crystal	symmetry	functional	cell volume per atom [Å^3/atom]
Br2 Cl4 Ti3	P3m1	SevenNet-0+D3(BJ) (machine-learned potential)	21.0